Computed values

amorphous InGaZnO4 (cooled at 3 K/ps), O atom (bonded to 1 In, 2 Ga and 1 Zn; 3.49 Å from the defect) at interstitial H (charge -1; as a hydroxyl; nearest metals Zn at 2.2 Å, In at 2.6 Å, Ga at 2.6 Å, In at 2.7 Å and In at 2.8 Å) by r²SCAN (remark: such values missed their lab check; a learned potential made the glass; metals trap two of the electrons, and in HSE06 such forms are almost never as stable as charge +1; includes a lasting rearrangement of the glass; the sign means little, as η is near 1) => ¹⁷O quadrupolar coupling constant C_Q 3.22 MHz, quadrupole asymmetry parameter η 0.98
amorphous indium gallium zinc oxide with an atomic ratio of In:Ga:Zn = 2:1:1, O atom (bonded to 2 In, 1 Ga and 1 Zn; 3.00 Å from the defect) at interstitial H (charge -1; as a hydroxyl; nearest metals Zn at 2.5 Å, Zn at 2.6 Å, Ga at 2.7 Å, In at 2.8 Å and Ga at 3.0 Å) by HSE06 on r²SCAN geometries (remark: such values missed their lab check; a learned potential made the glass; the structure isn't a minimum in HSE06; metals trap two of the electrons, and in HSE06 such forms are almost never as stable as charge +1; includes a lasting rearrangement of the glass) => ¹⁷O quadrupolar coupling constant C_Q 1.68 MHz
amorphous indium gallium zinc oxide with an atomic ratio of In:Ga:Zn = 4:2:3, O atom (bonded to 2 In, 1 Ga and 1 Zn at 1.97 to 2.20 Å), defect-free, quenched sample 6 by HSE06 on r²SCAN geometries (remark: such values missed their lab check; a learned potential made the glass) => ¹⁷O quadrupolar coupling constant C_Q -2.39 MHz
amorphous In-Zn oxide (In:Zn = 1:3), O atom (bonded to 5 Zn at 1.91 to 2.47 Å), defect-free, quenched sample 3 by r²SCAN (remark: such values missed their lab check; a learned potential made the glass) => ¹⁷O quadrupolar coupling constant C_Q -4.02 MHz, quadrupole asymmetry parameter η 0.88
amorphous InGaO_x (In/Ga = 3/1), O atom (bonded to 3 Ga; 3.33 Å from the defect) at an O vacancy holding one H (charge -1; as H on metal; the missing O was bonded to 1 In and 2 Ga; nearest metals Ga at 1.8 Å, In at 2.0 Å, Ga at 2.7 Å, Ga at 3.0 Å and Ga at 3.5 Å) by HSE06 on r²SCAN geometries (remark: such values missed their lab check; a learned potential made the glass; it may ionize in a larger cell; metals trap two of the electrons, and in HSE06 such forms are almost never as stable as charge +1) => ¹⁷O quadrupolar coupling constant C_Q 6.75 MHz
amorphous In-Zn oxide (In:Zn = 1:2), O atom (bonded to 2 In and 2 Zn; 2.89 Å from the defect) at interstitial H (charge -1; as a hydroxyl; nearest metals Zn at 2.5 Å, Zn at 2.5 Å, Zn at 2.7 Å, In at 2.9 Å and Zn at 3.1 Å) by LAK on r²SCAN geometries (remark: such values missed their lab check; a learned potential made the glass; it may ionize in a larger cell; metals trap two of the electrons, and in HSE06 such forms are almost never as stable as charge +1; includes a lasting rearrangement of the glass) => ¹⁷O quadrupolar coupling constant C_Q -0.55 MHz
amorphous InZnO_x (In/Zn = 1/5), O atom (bonded to 2 In and 2 Zn at 2.02 to 2.26 Å), defect-free, quenched sample 2 by r²SCAN with semicore states (remark: such values missed their lab check; a learned potential made the glass) => ¹⁷O quadrupolar coupling constant C_Q 3.18 MHz
a-In2O3, O atom (bonded to 3 In; 3.83 Å from the defect) (the lower in coupling of 2 such) at an O vacancy (charge +2; the missing O was bonded to 3 In; nearest metals In at 2.4 Å, In at 2.6 Å, In at 2.8 Å, In at 3.8 Å and In at 3.9 Å) by r²SCAN (remark: such values missed their lab check; a learned potential made the glass) => ¹⁷O quadrupolar coupling constant C_Q 3.20 MHz, quadrupole asymmetry parameter η 0.72
amorphous Ga2O3, O atom (neighbours Ga at 1.78 Å (which has 4 O), Ga at 1.81 Å (4 O); 3.04 Å from the defect) at an O vacancy holding one H (charge -1; as H on metal; the missing O was bonded to 3 Ga; nearest metals Ga at 1.1 Å, Ga at 1.6 Å, Ga at 2.5 Å, Ga at 3.1 Å and Ga at 3.4 Å) by HSE06 on r²SCAN geometries (remark: such values missed their lab check; a learned potential made the glass; metals trap two of the electrons, and in HSE06 such forms are almost never as stable as charge +1; the sign means little, as η is near 1) => ¹⁷O quadrupolar coupling constant C_Q 5.46 MHz, quadrupole asymmetry parameter η 0.97
amorphous indium gallium zinc oxide with an atomic ratio of In:Ga:Zn = 5:1:6, O atom (bonded to 2 In, 1 Ga and 1 Zn; 3.32 Å from the defect) at an O vacancy (charge +2; the missing O was bonded to 4 In; nearest metals In at 1.8 Å, In at 2.2 Å, In at 2.2 Å, In at 2.8 Å and In at 3.6 Å) by LAK on r²SCAN geometries (remark: such values missed their lab check; a learned potential made the glass; includes a lasting rearrangement of the glass) => ¹⁷O quadrupolar coupling constant C_Q -3.20 MHz
amorphous InGaO_x (In/Ga = 1/2), O atom (bonded to 2 In and 2 Ga at 1.86 to 2.36 Å), defect-free, quenched sample 1 by LAK on r²SCAN geometries (remark: such values missed their lab check; a learned potential made the glass) => ¹⁷O quadrupolar coupling constant C_Q -1.83 MHz
amorphous indium gallium zinc oxide with an atomic ratio of In:Ga:Zn = 1:1:4, O atom (bonded to 4 Zn; 3.21 Å from the defect) at an O vacancy holding one H (charge +1; as H on metal; the missing O was bonded to 1 In, 1 Ga and 2 Zn; nearest metals Ga at 1.9 Å, Zn at 2.0 Å, In at 2.5 Å, Zn at 2.6 Å and Zn at 3.3 Å) by LAK on r²SCAN geometries (remark: such values missed their lab check; a learned potential made the glass) => ¹⁷O quadrupolar coupling constant C_Q -2.37 MHz
amorphous GaZnO_x (Ga/Zn = 1/5), O atom (bonded to 1 Ga and 2 Zn; 2.99 Å from the defect) at an O vacancy holding two H (charge 0; as two H on metals; the missing O was bonded to 4 Zn; nearest metals Zn at 1.7 Å, Zn at 1.8 Å, Zn at 2.8 Å, Zn at 2.9 Å and Zn at 3.7 Å) by HSE06 on r²SCAN geometries (remark: such values missed their lab check; a learned potential made the glass) => ¹⁷O quadrupolar coupling constant C_Q 5.14 MHz